First-principles data

Within Boltzmann equation in r²SCAN+rVV10, KGaSb4 (Pnma) (temperature: 300) is found to have an isotropic average of the lattice thermal conductivity tensor at 300 K (Boltzmann transport, r2SCAN meta-GGA) of 1.63 W/mK, a κ_lat along the lowest-conductivity axis (T = 300 K, BTE, r²SCAN) of 0.69 W/mK, a κ_L,max/κ_L,min at 300 K (r2SCAN, BTE) of 5.04, a mean ratio of phonon line width to phonon frequency at 300 K (DFT-BTE, r2SCAN) of 1.49 % and a wave-like tunneling fraction of the lattice thermal conductivity at 300 K from the Boltzmann transport equation with r2SCAN of 4.75 %.
the (02-21) Sn3Co4Sb6S3 surface (R-3, No. 148) (treated as non-magnetic) was studied in DFT-r2SCAN, where its surface energy equals 0.89 J/m2.
Within derived from AMSET without the carriers' screening of phonons (r²SCAN's bands fitted to HSE06's, with spin-orbit coupling), and from the phonons' Boltzmann equation (r²SCAN), In2S3 (R-3c, No. 167) is found to have a ZT at optimal n-type doping (T = 300 K, calculated κ_L) of 0.02.
Within r²SCAN+rVV10, 2H-SnS2 (P-3m1, No. 164) is found to have a ρ of 4.39 g/cm3, an E_hull (compound itself excluded from the hull) of -86 meV/atom and a cohesive energy of 3.73 eV/atom. Measurements on it find a density of 4.5 g/cm³ (hexagonal) and a cohesive energy of 3.49 eV per atom (heats of formation).
Sn4PbZnNa2 (P1, No. 1) (temperature: 600, bands: hse06, carriers: holes, doping: 19) was studied in r²SCAN's bands fitted to HSE06's (with spin-orbit coupling), where its E_g used (HSE06+SOC) equals 0.37 eV.
Within DFT-r2SCAN, Sc4AsS3 (I4/mmm, No. 139) is found to have a volume of 18.5 Å³/atom.
MnSiO3 clinopyroxene was studied in r²SCAN+U, where its total magnetic moment per atom equals 0.00 μB/atom.
Within DFT-PBEsol, the (331) surface of W2MoTc (Fm-3m) is found to have an electron work function of 4.48 eV.
Within DFT-r2SCAN, the (111) surface of GeO2 (Pa-3) is found to have a VBM depth below vacuum of 8.27 eV.
FeSbO4 (Pbcn) was studied in r²SCAN+U, where its calculated direct gap E_g^dir equals 2.66 eV and its calculated band-gap energy (incl. SOC) equals 2.66 eV.
RuVTi3 (R3m, No. 160) was studied in DFT-r2SCAN, where its ρ equals 6.40 g/cm3, its E_hull (compound itself excluded from the hull) equals 3 meV/atom, its cohesive energy equals 5.35 eV/atom and its Fermi-level density of states equals 0.72 per eV per atom.
Within DFT-r2SCAN, the (110) surface of ScSi (Pnma) is found to have an electron work function of 3.79 eV.
CaZr2O5 (P21/c) was studied in DFT-HSE06, where its total magnetic moment per atom equals 0.00 μB/atom.
MnReV2 (P4/mmm, No. 123) was studied in DFT-r2SCAN, where its modulus of elasticity in shear equals 114 GPa and its Young's modulus equals 279 GPa.
the (2 0 -1) Al5Ga4InSb8As2 surface (P2, No. 3) was studied in DFT-r2SCAN, where its surface energy equals 0.61 J/m2.
Cs2Zn3SnTe6 (C2/c) was studied in DFT-HSE06, where its calculated band gap equals 1.01 eV.